DFT results

According to PET-OMat-S (machine-learned potential), InMgAgSe3 (Cm) has a volume of 28.3 Å³/atom.
At the TPSS level, Ti3Ta2NbMo3Al3 (Cmm2) shows a mean density of states in a window of roughly ±0.4 eV centred on E_F of 0.569 states/eV per atom.
At the r2SCAN level, mercury telluride (F-43m) shows a lattice parameter a of 6.574 Å, a D_calc of 7.674 g/cm³, an average nearest-neighbor distance of 2.846 Å and an average distance between Hg and its 4 nearest neighbours of 2.846 Å. Experimentally, HgTe (F-43m) has a = 6.43 Å (300 K) and a density of 8.17 g/cm³.
According to LDA, PdHfGe (F-43m) has a bulk modulus B of 161 GPa.
According to r2SCAN, Al2In3SbTe6 (C2/m) has a bulk modulus B of 34 GPa.
At the PBEsol+DMFT level, VHf2SSe5 (P3m1) (keeping the Hf2SnSSe5 lattice) shows a long-time d-shell moment in the paramagnet (maximum over sites) of 1.236 μ_B, a maximum instantaneous local moment of a d shell of 2.050 μ_B and a m*/m_band of 2.170.
According to HSE12s, In2AgAsTe2 (I-4m2) has an electron band mass of 0.06 m_e.
According to PET-OMat-S (machine-learned potential), In4AgNi (P4/mmm) has a Hill shear modulus of 25.52 GPa, a VRH-averaged elastic modulus E of 65.96 GPa, an elastic stiffness c11 of 90.25 GPa, an elastic stiffness c12 of 36.52 GPa, an elastic stiffness c13 of 37.78 GPa and an elastic stiffness c33 of 73.86 GPa.